First-principles data

FeBr₃ (#148), +2.4% biaxial strain parallel to (0001) / rVV10 / min. optical phonon freq. at Γ (imag. as negative) 57.55 1/cm
Zn₃S₂Se (#156) / MACE-MPA-0 (machine-learned potential) / E_form -0.77 eV per atom